freestanding (100)-oriented brookite (Pbca) TiO2 film 2 cation layers thick, indexed on a 9.2 × 5.4 × 5.1 Å cell, bare
functional: HSE06 on r2SCAN+rVV10 geometries
remark: not checked against measurements; the film left that phase as it relaxed, and what it became depends on the search; these methods wrongly put other TiO2 phases below rutile
excess energy over the rutile-type (P42/mnm) bulk crystal: 526.8 meV per cation